Computed values

| formula | space group | case | method | remark | result |
|---|---|---|---|---|---|
| 4H-SiC | P6₃mc | H-Ti pair (Hᵢ–Ti_Si), quasi-cubic (k) Si site, total magnetic moment 1 μB for q = 0 and 0 μB for q = -1, metastable configuration for q = 0 | r2SCAN + one-dimensional multiphonon theory with HSE06 coupling | one charge is never the lowest (negative U); from an extrapolated curve; near or past the s-wave limit, so it only shows fast capture; such values missed their lab check badly, and real capture can be far faster | direct non-radiative multiphonon capture cross-section for holes at 300 K, defect initially in charge state -1 1.1e-13 cm² |
| Si | - | C at an interstitial site (Cᵢ), spin magnetic moments of 1 and 0 μB in charge states +1 and 0, respectively | r2SCAN + one-dimensional multiphonon theory with HSE06 coupling | from an extrapolated curve; other routes probably dominate; such values missed their lab check badly, and real capture can be far faster | direct non-radiative multiphonon capture cross-section for holes at 300 K, defect initially in charge state 0 6.8e-15 cm² |
| m-HfO₂ | - | vacancy-C pair (V_O–C_O), at O sites with 4 Hf neighbors (average 2.20 Å) and 4 Hf neighbors (average 2.20 Å), spin moment 1 μB in the -1 charge state and 0 μB in the -2 charge state, with the -1 charge state in a metastable structure | r2SCAN + one-dimensional multiphonon theory with HSE06 coupling | such values missed their lab check badly, and real capture can be far faster | direct MPE electron capture cross section at 300 K (initial charge -1) 1.1e-16 cm² |
| α-Al₂O₃ | - | Re incorporated on the Al sublattice (Re_Al), spin magnetic moments of 2 and 3 μB in charge states +2 and +1, respectively | DD-r2SCAN + one-dimensional multiphonon theory with HSE06 coupling | depends on where the coupling is taken; such values missed their lab check badly, and real capture can be far faster | direct non-radiative multiphonon capture cross-section for holes at 300 K, defect initially in charge state +1 1.2e-22 cm² |
| ordered Hf₀.₅Zr₀.₅O₂ | Pc | Ge incorporated on the Hf sublattice (Ge_Hf), spin magnetic moments of 1 and 0 μB in charge states +1 and 0, respectively | HSE06 + one-dimensional multiphonon theory | the host also self-traps holes; from an extrapolated curve; such values missed their lab check badly, and real capture can be far faster | direct non-radiative multiphonon capture cross-section for holes at 300 K, defect initially in charge state 0 4e-15 cm²; direct non-radiative multiphonon capture cross-section for holes at 150 K, defect initially in charge state 0 2.8e-15 cm²; direct non-radiative multiphonon capture cross-section for holes at 450 K, defect initially in charge state 0 4.8e-15 cm²; hole capture coefficient Cp at 300 K by direct multiphonon capture, initial charge state 0 3e-08 cm³/s; Ea of the hole-capture cross-section σp(T) around 300 K (initial charge state q = 0) 0.01 eV |
| β-Ga₂O₃ | - | Au incorporated on the Ga sublattice (Au_Ga), 6-fold O-coordinated Ga site, mean distance 2.00 Å, total magnetic moment 1 μB for q = -1 and 0 μB for q = -2 | HISS + one-dimensional multiphonon theory with HSE06 coupling | it has rearranged away from the named sites; one vibration describes it poorly; such values missed their lab check badly, and real capture can be far faster | direct MPE electron capture cross section at 300 K (initial charge -1) 1.1e-21 cm² |
| anatase TiO₂ | I4₁/amd | Ti vacancy (V_Ti), μ_tot(q = 0) = 2 μB, μ_tot(q = -1) = 1 μB, q = -1 in a metastable atomic configuration | HISS + one-dimensional multiphonon theory with HSE06 coupling | one charge is never the lowest (negative U); the host also self-traps holes; other routes probably dominate; such values missed their lab check badly, and real capture can be far faster | direct non-radiative multiphonon capture cross-section for holes at 300 K, defect initially in charge state -1 3.3e-17 cm² |
| Ga1 N1 | - | As-As pair (As_N–As_N), spin magnetic moments of 1 and 0 μB in charge states +1 and 0, respectively | HSE06 + one-dimensional multiphonon theory | from an extrapolated curve; such values missed their lab check badly, and real capture can be far faster | direct non-radiative multiphonon capture cross-section for holes at 300 K, defect initially in charge state 0 6.1e-17 cm²; direct non-radiative multiphonon capture cross-section for holes at 150 K, defect initially in charge state 0 3e-17 cm²; direct non-radiative multiphonon capture cross-section for holes at 450 K, defect initially in charge state 0 1.3e-16 cm²; hole capture coefficient Cp at 300 K by direct multiphonon capture, initial charge state 0 6.1e-10 cm³/s; Ea of the hole-capture cross-section σp(T) around 300 K (initial charge state q = 0) 0.04 eV |